a-In-Ga-O (cation ratio In:Ga = 1:1), O atom (bonded to 2 In and 1 Ga; 3.46 Å from the defect) at interstitial H (charge -1; as a hydroxyl; nearest metals Ga at 2.4 Å, In at 2.6 Å, Ga at 2.9 Å, Ga at 3.0 Å and Ga at 3.1 Å) / r²SCAN (remark: such values missed their lab check; a learned potential made the glass; metals trap two of the electrons, and in HSE06 such forms are almost never as stable as charge +1; includes a lasting rearrangement of the glass) / quadrupole coupling C_Q of ¹⁷O 2.67 MHz / field-gradient asymmetry η 0.61
amorphous InGaZnO4 of low density (5.53 g/cm³), O atom (bonded to 2 In and 2 Ga at 1.88 to 2.34 Å), defect-free, quenched sample 3 / LAK on r²SCAN geometries (remark: such values missed their lab check; a learned potential made the glass; the sign means little, as η is near 1) / quadrupole coupling C_Q of ¹⁷O 1.60 MHz
amorphous indium gallium zinc oxide with an atomic ratio of In:Ga:Zn = 1:3:2, O atom (bonded to 1 Ga and 2 Zn at 1.82 to 1.97 Å), melt-quench model no. 7, without defects / r²SCAN (remark: such values missed their lab check; a learned potential made the glass) / quadrupole coupling C_Q of ¹⁷O 4.68 MHz / field-gradient asymmetry η 0.73
amorphous indium gallium zinc oxide with an atomic ratio of In:Ga:Zn = 4:1:1, O atom (bonded to 2 In and 2 Zn; 2.91 Å from the defect) at interstitial H (charge -1; as a hydroxyl; nearest metals Zn at 2.3 Å, Ga at 2.5 Å, In at 2.5 Å, Zn at 2.7 Å and Ga at 2.8 Å) / LAK on r²SCAN geometries (remark: such values missed their lab check; a learned potential made the glass; it may ionize in a larger cell; metals trap two of the electrons, and in HSE06 such forms are almost never as stable as charge +1; the sign means little, as η is near 1) / quadrupole coupling C_Q of ¹⁷O -1.79 MHz
amorphous indium gallium zinc oxide with an atomic ratio of In:Ga:Zn = 5:1:3, O atom (bonded to 2 In and 1 Ga at 1.82 to 2.20 Å), melt-quench model no. 2, without defects / r²SCAN with semicore states (remark: such values missed their lab check; a learned potential made the glass; the sign means little, as η is near 1) / quadrupole coupling C_Q of ¹⁷O -4.56 MHz
amorphous indium gallium zinc oxide with an atomic ratio of In:Ga:Zn = 3:1:2, O atom (bonded to 2 In and 1 Zn; 2.79 Å from the defect) at an O vacancy holding one H (charge +1; as H on metal; the missing O was bonded to 1 In and 3 Zn; nearest metals Zn at 2.0 Å, In at 2.1 Å, Zn at 2.4 Å, Zn at 2.5 Å and Zn at 3.4 Å) / r²SCAN (remark: such values missed their lab check; a learned potential made the glass) / quadrupole coupling C_Q of ¹⁷O 4.61 MHz / field-gradient asymmetry η 0.47
a-In-Ga-O (cation ratio In:Ga = 1:2), O atom (bonded to 3 Ga; 1.76 Å from the defect) at interstitial H (charge -1; as a hydroxyl; nearest metals Ga at 2.5 Å, In at 2.6 Å, Ga at 2.7 Å, In at 2.7 Å and In at 3.5 Å) / HSE06 on r²SCAN geometries (remark: such values missed their lab check; a learned potential made the glass; metals trap two of the electrons, and in HSE06 such forms are almost never as stable as charge +1; includes a lasting rearrangement of the glass) / quadrupole coupling C_Q of ¹⁷O -4.06 MHz
amorphous In-Zn oxide (In:Zn = 1:1), O atom (bonded to 3 In and 1 Zn; to 2 In and 1 Zn without the defect; 3.68 Å from the defect) at interstitial H (charge +1; as a hydroxyl; nearest metals In at 2.6 Å, Zn at 2.6 Å, In at 2.7 Å, In at 2.9 Å and In at 3.0 Å) / LAK on r²SCAN geometries (remark: such values missed their lab check; a learned potential made the glass; includes a lasting rearrangement of the glass) / quadrupole coupling C_Q of ¹⁷O 2.42 MHz
amorphous indium gallium zinc oxide with an atomic ratio of In:Ga:Zn = 1:2:1, O atom (neighbours Zn at 1.87 Å (which has 3 O), Ga at 1.88 Å (5 O), Zn at 2.09 Å (4 O), In at 2.36 Å (6 O); 2.41 Å from the defect) at an O vacancy (charge +2; the missing O was bonded to 1 Ga and 3 Zn; nearest metals Zn at 2.2 Å, Zn at 2.4 Å, Ga at 2.7 Å, Zn at 2.9 Å and In at 3.5 Å) / HSE06 on r²SCAN geometries (remark: such values missed their lab check; a learned potential made the glass; the sign means little, as η is near 1) / quadrupole coupling C_Q of ¹⁷O -3.34 MHz / field-gradient asymmetry η 0.80
amorphous Ga2O3, O atom (bonded to 3 Ga; 3.12 Å from the defect) at an O vacancy holding one H (charge -1; as H on metal; the missing O was bonded to 4 Ga; nearest metals Ga at 1.9 Å, Ga at 2.1 Å, Ga at 2.2 Å, Ga at 2.3 Å and Ga at 3.2 Å) / LAK on r²SCAN geometries (remark: such values missed their lab check; a learned potential made the glass; metals trap two of the electrons, and in HSE06 such forms are almost never as stable as charge +1) / quadrupole coupling C_Q of ¹⁷O 5.14 MHz
a-In-Zn-O (cation ratio In:Zn = 1:3), O atom (bonded to 1 In and 3 Zn; 2.60 Å from the defect) at an O vacancy holding one H (charge +1; as H on metal; the missing O was bonded to 1 In and 3 Zn; nearest metals Zn at 1.9 Å, In at 2.1 Å, Zn at 2.3 Å, Zn at 2.8 Å and Zn at 3.2 Å) / r²SCAN (remark: such values missed their lab check; a learned potential made the glass; the sign means little, as η is near 1) / quadrupole coupling C_Q of ¹⁷O -1.85 MHz / field-gradient asymmetry η 0.90
amorphous In-Ga-Zn oxide (In:Ga:Zn = 2:2:1), O atom (bonded to 3 Ga at 1.88 to 1.91 Å), defect-free, quenched sample 1 / HSE06 on r²SCAN geometries (remark: such values missed their lab check; a learned potential made the glass) / quadrupole coupling C_Q of ¹⁷O 5.99 MHz